Simulation summary

| crystal | space group | case | functional | remark | result |
|---|---|---|---|---|---|
| amorphous SiOCN with 11% H (modelled as Si40O40N18C10H14) | - | reaction Si-N + HF → Si-F + H-N of one molecule with one Si-N bond, at one 1.72 Å bond picked as typical, with the attacked Si bonded to 2 O and 2 N, and the leaving N to 3 Si at angles of 118° and 118° to the bond | rev-vdW-DF2 on r²SCAN+rVV10 geometries | the same calculation in r2SCAN+rVV10 missed its lab check on reaction energies; the glass is a bond-switching model; the attacked bond doesn't fully break | reaction energy (from the free gas and the empty glass, negative if favourable) 0.73 eV |
| non-crystalline In–Ga–Zn oxide with [In]:[Ga]:[Zn] = 2:1:1 | - | In atom (bonded to 6 O; 3.15 Å from the defect) at interstitial H (charge +1; as a hydroxyl; nearest metals Ga at 2.4 Å, In at 2.5 Å, Zn at 2.6 Å, In at 2.6 Å and Zn at 3.0 Å) | HSE06 on r²SCAN geometries | such values missed their lab check, which had only other elements; a learned potential made the glass | quadrupole coupling C_Q of ¹¹⁵In 174 MHz |
| a-SiO2 with an OH site density of 4.1 sites/nm² | - | reaction Mo(CO)6 → Mo(CO)5* + CO at a full inhibitor layer of 2,2,6,6-tetramethyl-3,5-heptanedione (enol) (bound by Hthd + OH* → C11H19O2* + H2O; 1.4 per nm²), less one molecule per cell,, lateral cell area: 1.45 nm² | optB88-vdW//r²SCAN+rVV10 | not checked against measurements; from a constrained structure, not a true saddle; one patch of a glass that a learned potential made; the slab has a lower form | transition-state energy (relative to the separated reactants) 0.39 eV; activation barrier (from the adsorbed state) 1.44 eV; shift of the transition-state energy by the inhibitor (inhibited less uninhibited surface, each at its best site) 0.25 eV |
| coherent, periodic (110) multilayer of perovskite-phase SrTiO3 and LaAlO3 | - | 3 and 1 cation planes in turn, stress-free, space group Pmma | DFT (PBEsol) | not checked against measurements; its symmetry isn't settled | lowest zone-center optical phonon (40-atom cell, no LO-TO splitting) 27 cm-1; highest zone-center optical phonon (40-atom cell, no LO-TO splitting) 818 cm-1 |
| non-crystalline In–Ga–Zn oxide with [In]:[Ga]:[Zn] = 5:1:3 | - | O atom (bonded to 2 In, 1 Ga and 1 Zn; 2.69 Å from the defect) at an O vacancy holding one H (charge -1; as H on metal; the missing O was bonded to 1 Ga and 2 Zn; nearest metals In at 1.6 Å, In at 1.8 Å, Zn at 1.9 Å, Zn at 3.5 Å and In at 3.6 Å) | LAK on r²SCAN geometries | such values missed their lab check; a learned potential made the glass; it may ionize in a larger cell; metals trap two of the electrons, and in HSE06 such forms are almost never as stable as charge +1 | quadrupole coupling C_Q of ¹⁷O -3.06 MHz |
| Ca2Pt2Cd | Immm | r2SCAN-optimized geometry with lattice parameters a < b < c | r²SCAN + Boltzmann transport with a constant mean free path | not checked against measurements | transverse orbital magnetoresistance Δρ/ρ (averaged over three axes, with field times mean free path at 100 T nm) 0.77 %; transverse orbital magnetoresistance Δρ/ρ (averaged over three axes, with field times mean free path at 1000 T nm) 26 %; longitudinal orbital magnetoresistance Δρ/ρ (averaged over three axes, with field times mean free path at 100 T nm) 0.28 %; longitudinal orbital magnetoresistance Δρ/ρ (averaged over three axes, with field times mean free path at 1000 T nm) 7.7 % |
| amorphous Si3N4 with 4.3×10¹⁴ cm⁻² NH2 and 4.3×10¹⁴ cm⁻² NH | - | MoCl5 adsorbed on a full inhibitor layer of acetic acid (bound by AcOH + NH2* → C2H3O2* + NH3; 4.3 per nm²), lateral cell area: 1.16 nm² | transition-state theory on r²SCAN+rVV10 | not checked against measurements; one patch of a glass that a learned potential made; the slab has a lower form; with estimated vibrations | Arrhenius activation energy of molecular desorption (400 °C) 0.81 eV; log10 of the prefactor of molecular desorption in s⁻¹ (400 °C) 19.1; log10 of the rate constant of molecular desorption in s⁻¹ (250 °C) 11.2; log10 of the rate constant of molecular desorption in s⁻¹ (400 °C) 13.0 |
| the reaction CH3N(CH3)CH2C(CH2)O* → CH3N(CH3)CHC(CH2)O* + H* on Cu(111) | - | - | RPBE//rev-vdW-DF2 | not checked against measurements | reaction energy (each species adsorbed separately) 0.28 eV |
| SiGe (F-43m) with Ga replacing 3.12% of the Ge atoms (7.3×10²⁰ cm⁻³) | - | ordered alloy supercell, periodic charge-neutral doping, pristine r2SCAN lattice constants | r2SCAN meta-GGA | the same calculation in HSE06 missed its lab check | change from spin-orbit coupling in the optical effective mass (undoped host with as many holes in rigid bands) 8 % |
| amorphous InGaZnO4 of low density (5.24 g/cm³) | - | O atom (bonded to 3 In and 1 Zn; 3.90 Å from the defect) at an O vacancy (charge +2; the missing O was bonded to 2 In, 1 Ga and 1 Zn; nearest metals Zn at 1.9 Å, Ga at 2.0 Å, In at 2.3 Å, In at 3.1 Å and In at 3.6 Å) | r2SCAN meta-GGA | such values missed their lab check; a learned potential made the glass; includes a lasting rearrangement of the glass | quadrupole coupling C_Q of ¹⁷O 2.34 MHz; field-gradient asymmetry η 0.45 |
| Al at the Σ3 (112)[1-10] CTB in BCC Mo | - | areal solute density 1.37 atoms/nm² | RPBE | the same calculation in r2SCAN missed its lab check; the solute's site lies off the boundary plane | segregation energy from its most stable site in bulk Mo (negative if bound) (most stable site) -0.02 eV |
| the reaction CH3Cl* → CH3* + Cl* on Mo/N-terminated β-Mo2N(001) | - | - | rev-vdW-DF2 | - | C-Cl distance in the transition state (breaking bond) 2.44 Å; magnitude of the transition state's imaginary frequency (rigid slab) 252 cm-1; net Bader charge on the adsorbate in the transition state -0.46 e; zero-point correction to the forward barrier -0.12 eV |
| gaseous OsCl3⁺ | - | triplet, cation of: osmium trichloride | ωB97M-V//ωB97X-D3(BJ) | - | electronic energy of the quintet relative to the triplet 0.52 eV |
| gaseous Ti(NMe2)3 | - | name: tris(dimethylamido)titanium | ωB97M-V without VV10//ωB97X-D3(BJ) | - | dipole moment 0.00 D |
| Ir_6 on clean W-terminated WC(0001) | - | prior to any reaction with the substrate | r²SCAN+rVV10 | this method missed its lab check; a larger cell may hold a lower, longer shape | energy of the heaped or upright form less the flat-lying form 2.80 eV |
| TiN(111), with a full layer of O in the places of the next N, and H on one O in three | - | reaction O-H* + RuCpEt(CO)2 → O-Ru(C5H5)(CO)2* + C2H6 (RuCpEt(CO)2 = dicarbonyl(cyclopentadienyl)(ethyl)ruthenium), 0.93 nm² cell | rev-vdW-DF2//r²SCAN+rVV10 | r2SCAN+rVV10 missed its lab check on barriers | activation barrier (from the adsorbed state) 2.46 eV; transition-state energy (relative to the separated reactants) 1.65 eV |
| Mo–Rh pair (neutral atoms, isolated) | - | lowest-energy state found, separate α and β spatial orbitals | scalar-relativistic r²SCAN | spin-contaminated, so the true ground state's may differ | net number of unpaired spins (0.45 Å apart) 1; net number of unpaired spins (0.7 Å apart) 3; net number of unpaired spins (2 Å apart) 3 |
| Ru(acac)3 adsorbed on amorphous Al2O3 with 7.2 OH per nm² | - | coverage 0.45 per nm², intact | ωB97M-V//r²SCAN+rVV10 | not checked against measurements; partly dissociated, with a bond stretched by over 18%; one small patch, and a learned potential made the glass; the surface is metastable, as it has a lower form; a bond of the surface opens | adsorption energy (negative if bound) -2.09 eV |
| HiPr-amd adsorbed on Ni/Si-terminated NiSi(111) | - | HiPr-amd: N,N'-diisopropylacetamidine | rev-vdW-DF2 | - | zero-point energy change on adsorption 0.05 eV; net Bader charge on the adsorbate -1.37 e; work function change on adsorption (one adsorbate per 1.54 nm²) -1.00 eV; highest harmonic wavenumber of the adsorbate 3079 cm-1 |
| bare (0001) face of ruthenium | - | reaction MoO2Cl2 → MoO2Cl2* (between the inhibitors) at a full inhibitor layer of bis(dimethylamino)dimethylsilane (bound by SiMe2(NMe2)2 → SiC6H17N2* + ½ H2; 1.9 per nm²), lateral cell area: 1.57 nm² | rev-vdW-DF2//r²SCAN+rVV10 | not checked against measurements; the inhibitors move aside, over an unknown barrier | reaction energy (from the separated reactants to the adsorbed products) -2.30 eV |
| MoO2(OH)2(H2O) + C6H6O = MoO2(C6H5O)(OH)(H2O)2 (aqueous) | - | ligand, in any protonation state: phenolate | ωB97M-V/SMD//B3LYP-D4 with 12 explicit outer waters | not checked against measurements, and ωB97M-V/SMD's mean absolute error on binding constants is 1.8 log units | log10 of the equilibrium constant at 25 °C 2.4; standard Gibbs energy of reaction at 25 °C -13.9 kJ/mol |
| the Ti adatom on Si-terminated C54 TiSi2(111) | - | top atoms shifted to the lowest form found in the cut's own cell, with a the shortest axis and c the longest | RPBE + transition-state theory with r²SCAN vibrations | the same calculation in r2SCAN missed its lab check on pure metals' adatoms; a lower path may exist; the path runs obliquely to this direction | log10 of the defect's own diffusion coefficient in cm²/s at 300 °C (along [-110]) -16.3; log10 of the surface mass-transport diffusivity δD in cm³/s at 100 °C (along [-110], stoichiometric crystal) -42.0; log10 of the surface mass-transport diffusivity δD in cm³/s at 300 °C (along [-110], stoichiometric crystal) -31.4; log10 of the surface mass-transport diffusivity δD in cm³/s at 400 °C (along [-110], stoichiometric crystal) -28.4 |
| Na–S pair (neutral atoms, isolated) | - | lowest-lying state found, measured from the free-atom dissociation limit | scalar-relativistic r²SCAN | not checked against measurements | interaction energy (0.9 Å apart) 62.79 eV; interaction energy (1 Å apart) 41.42 eV; interaction energy (1.1 Å apart) 28.26 eV; interaction energy (1.2 Å apart) 19.71 eV; interaction energy (1.3 Å apart) 13.76 eV; interaction energy (1.4 Å apart) 9.350 eV |
| ABC thermal ALD process for Ir on Ir(111) (A = Ir(C2H4)2(acac), B = O2, C = NH3) | - | doses: 10 Pa for 2 s then 100 Pa for 10 s then 100 Pa for 10 s, with 5 s purges, acac: acetylacetonate | a mean-field microkinetic model on RPBE//rev-vdW-DF2 (worse than guessing on published processes) | this model missed its lab check; the model has no sink for the precursor's carbon, so any that stays limits growth; etching; that may be false, as this functional puts deposition too far uphill; etching may be this functional's error | net Ir growth per cycle (100 °C) -40 atoms/nm²; net Ir growth per cycle (200 °C) -620 atoms/nm²; net Ir growth per cycle (300 °C) -4100 atoms/nm²; net Ir growth per cycle (400 °C) -41000 atoms/nm² |